Calculated properties

Compound; Space group; System; Method; Remark; Result
added oxygen atom in amorphous W₃₉Si₂₃N₃₈; -; in one cell, at the highest saddle of the easiest endless path, with nearby atoms Si 1.70, Si 1.76, Si 1.83, W 2.42 Å away; r2SCAN meta-GGA; a learned potential made the glass; "Bader charge of O -1.71 e; rough partial volume of O 10.8 Å³; largest displacement of a host atom (one of Si) 0.47 Å"
gaseous Ga(iPr)3; -; name: triisopropylgallium; binary-encounter-Bethe (BEB) theory on G0W0 levels//ωB97X-D3(BJ); not checked against measurements; "electron-impact ionization rate coefficient (Maxwellian electrons, kT = 2 eV) 8.5e-16 m³/s; electron-impact ionization rate coefficient (Maxwellian electrons, kT = 3 eV) 6.5e-15 m³/s; electron-impact ionization rate coefficient (Maxwellian electrons, kT = 5 eV) 4.2e-14 m³/s; electron-impact ionization rate coefficient (Maxwellian electrons, kT = 10 eV) 2.2e-13 m³/s"
bulk ZnTe (F-43m) in which Br substitutes for 6.25% of the Te (N_Br = 1.1×10²¹ cm⁻³); -; periodically arranged neutral impurities, cell dimensions from r2SCAN+rVV10 for the undoped crystal, no spin-orbit interaction; HSE06 on r2SCAN geometries; this method missed its lab check; computed change in the band gap on doping (between the host-like band edges) -0.202 eV
the reaction Ir(cod)(Cp)* → Ir(cyclo[CCHCHCHCH])(cod)* + H* on Ir(111) precovered with 1.2 (Cp) per nm²; -; 1.61 nm² cell, cod: 1,5-cyclooctadiene; harmonic transition-state theory on optB88-vdW//rev-vdW-DF2; "the same calculation in rev-vdW-DF2 missed its lab check on clean surfaces' barriers; any barrier to entering the layer is left out; may be too fast, as any rise to the separated fragments isn't counted"; log10 of the reaction probability per collision from the gas (300 °C, if the layer doesn't block it) 0.0
interstitial N at the coincidence interface of tetragonal MoSi2(110) with β-Si3N4(0001); -; one solute atom per 0.53 nm², matched at 3:1 surface cells, rotated by 29.9°, Si3N4 strained by 3.1% and 2.8%; RPBE; "the same calculation in r2SCAN missed its lab check; an idealized interface, with no sites tried inside the Si3N4; the fracture surfaces are metastable"; Rice-Wang change in the work of separation per solute atom (negative if embrittling) (solute on the MoSi2 fracture surface) -0.11 eV
Hf(NMe2)4 adsorbed on β-Si3N4(0001) with 6.0 Cl and 6.0 NH per nm²; -; molecular adsorption, coverage 0.67 nm⁻²; HSE06-D3//r2SCAN+rVV10; not checked against measurements; adsorption energy (negative if bound) -0.65 eV
vanadium disilicide (VSi₂); P6₂22, hexagonal; unsupported (0001) film with a thickness of 1.05 nm, made, 5-atomic-layer film with current flowing along [10-10] at 300 K; r2SCAN meta-GGA; "not checked against measurements; magnetic here, unlike the bulk, perhaps spuriously"; "ballistic conductance per width (Fermi level shifted by -0.2 eV) 3.94 G₀/nm; ballistic conductance per width (Fermi level shifted by -0.1 eV) 3.77 G₀/nm; ballistic conductance per width (Fermi level shifted by +0.1 eV) 4.67 G₀/nm; ballistic conductance per width (Fermi level shifted by +0.2 eV) 5.06 G₀/nm"
anatase TiO2 with 4 V for Ti and 1 Ti vacancy in 16 formula units; -; lowest arrangement found, stress-free, space group C2, the ideal anatase cell's axes a ≤ b; DFT (PBEsol); not checked against measurements; "lattice constant a 3.765 Å; lattice constant b 3.765 Å; lattice constant c 9.405 Å; volume per formula unit 33.33 Å³; largest deviation of a cell angle from 90° 0.4 degrees"
amorphous-phase In₂O₃; -; "In atom (neighbours O at 2.10, 2.11, 2.14, 2.16 and 2.25 Å; nearest metal In at 3.23 Å; 2.61 Å from the defect) at interstitial H (charge +1; as a hydroxyl; nearest metals In at 2.6 Å, In at 2.7 Å, In at 2.7 Å, In at 2.9 Å and In at 2.9 Å)"; r2SCAN meta-GGA; "not checked against measurements; a learned potential made the glass; without the cell's charged background, about 0.2 eV higher per unit of positive charge; with the core hole its sign may differ"; "initial-state In 1s binding-energy shift (relative to its element's mean in the defect-free film) 0.36 eV; initial-state In 1s binding-energy shift (relative to the same atom without the defect) 0.28 eV"
single Na atom adsorbed on W(110); -; -; transition-state theory on RPBE with r2SCAN+rVV10's prefactor; "the same calculation in r2SCAN+rVV10 missed its lab check on barriers; only a scale, as the barrier is under 3 kT"; "rate per path of hopping in the easiest direction (25 °C) 1.8e+11 s⁻¹; rate per path of hopping in the easiest direction (100 °C) 2.6e+11 s⁻¹; rate per path of hopping in the easiest direction (250 °C) 4e+11 s⁻¹; rate per path of hopping in the easiest direction (400 °C) 5e+11 s⁻¹"
Si(110), with one H on each top Si atom; -; "etch step (*Si)(*SiH)SiCl2 + HCl(g) → (*Si)SiCl3 + *SiH2 (HCl breaking the Si-Si chain bond; once the site has reacted with 1 HCl), 1.25 nm² cell"; transition-state theory on r2SCAN+rVV10; this method missed its lab check on barriers; "log10 of the rate constant of crossing the barrier in s⁻¹ (from the adsorbed state, 25 °C) -15.1; log10 of the rate constant of crossing the barrier in s⁻¹ (from the adsorbed state, 250 °C) -3.7"
rock salt Al0.67Sc0.33N with Zn on 4.17% of the cation sites and Si on 4.17% of the cation sites; -; stress-free, one quasi-random Al28Sc16Si2Zn2N48 cell; DFT (PBEsol); not checked against measurements; lattice constant a 4.215 Å